Calculated properties

crystal; symmetry; system; theory; remark; result
Ga3Al2P5; Cm; neutral aluminum-site vacancy (site 2 of 2), vs. pure elements, 30 atoms/cell; PBEsol; -; defect formation energy 4.80 eV
R8 Ge; R-3; substitutional arsenic (site 1 of 2), substituted fraction x = 1/32; GFN1-xTB (tight binding); -; density of states within about 0.4 eV of the Fermi level 0.194 states/eV per atom
NiCu2; Fm-3m; (111)-oriented surface, 12.7 Å thick layer; PBE; -; "mean distance to the nearest neighbour 2.353 Å; distance between the film's outermost nuclei 10.56 Å; shortest distance between two atoms 2.289 Å"
CuAu-ordered GaAlN2; P-4m2; neutral N vacancy, 32-atom cell; PBE0; doubtful: the moment doesn't fit the electron count, so bands are partly filled on this k-mesh; "calculated widest gap near the Fermi level 2.721 eV; calculated gap between filled and empty levels 0.000 eV; net spin moment of the cell 0.750 μB; largest spin moment on one atom 0.119 μB"
BiSbSeTe2; -; two-dimensional (2D) nanosheet; HSE06; -; "calculated widest gap near the Fermi level 1.113 eV; calculated gap between filled and empty levels 1.113 eV"
Hg3Zn3Te4Se2; Cm; -; PBEsol; -; energy of formation -0.29 eV/atom
HfZrO4; I4_1/a; -; SevenNet-0 (machine-learned potential); -; volume 11.5 Å³/atom
GeSi4C5; I-4m2; neutral silicon antisite on the germanium site, cell size N_atoms = 50; TASK; -; "calculated widest gap near the Fermi level 2.054 eV; calculated gap between filled and empty levels 2.054 eV"
HfTi5N6; P2/m; tungsten at the titanium position (site 3 of 3), doped with 10% tungsten; LAK; -; density of states within about 0.4 eV of the Fermi level 0.395 states/eV per atom
Ti2MoSi6; C222; -; PBEsol; -; "lattice constant a 4.667 Å; lattice constant b 8.088 Å; lattice constant c 6.474 Å; density 4.895 g/cm³; mean distance to the nearest neighbour 2.533 Å; shortest distance between two atoms 2.523 Å"
zinc-blende SnGe; -; -; PBE; -; energy of formation 0.02 eV/atom
Cd2I3Cl; R-3m; two-dimensional (2D) nanosheet, 3-layer stack; PBEsol+D3; -; mean electron mass 0.52 m_e